First-principles data

With HSE06 hybrid DFT, we obtain for O on the N site in sinoite (Si2N2O) (total magnetization (μB): 1 for q = 0, 0 for q = -1, metastable minimum for q = -1) (remark: one charge is never the lowest (negative U)) a mass-weighted lattice relaxation ΔQ between the 0 and -1 charge states of 2.08 amu^½ Å and a largest atom displacement on changing charge state, 0/-1 of 0.32 Å.
Calculations on the complex formed by B on a lattice site and the H interstitial in cubic diamond (C) (total magnetic moment 1 μB for q = -1 and 0 μB for q = -2) with HISS (remark: the pair isn't bound at some charges) yield a mass-weighted lattice relaxation ΔQ between the -1 and -2 charge states of 0.35 amu^½ Å and a largest atom displacement on changing charge state, -1/-2 of 0.08 Å.